Computed values

GGA-PBEsol run on MgTiGa2 [P4/mmm] finished: bulk elastic modulus = 93 GPa
GGA-PBEsol run on Ca4ScGa5O13 [I-4] (remark: doubtful) finished: hole effective mass (harmonic mean over directions) = 3.773 m_e